{"compound": "Cs2ZnGeTe4", "space_group": "I-42m", "method": "vdW-DF-C09", "calculated band gap E_g [eV]": 0.35}
{"compound": "MgCd3S2Se2", "space_group": "R3m", "system": "(0001) biaxial strain, ε = -1%", "method": "PET-OMat-S (machine-learned potential)", "remark": "without LO-TO splitting", "ω_max(Γ) [cm⁻¹]": 286}
{"compound": "PbSnTeSe", "space_group": "P21/m", "method": "r2SCAN", "average nearest-neighbor distance around Te (CN = 6) [Å]": 3.209}
{"compound": "CsAs", "space_group": "Cmcm", "method": "PBEsol", "near-Fermi-level density of states (DOS, window half-width ≈ 0.2 eV) [states/eV per atom]": 0.477}